- hexagonal zirconium trichloride (ZrCl₃) (space group P6₃/mcm): DFT (r2SCAN) spin moment of Zr 0.10 μB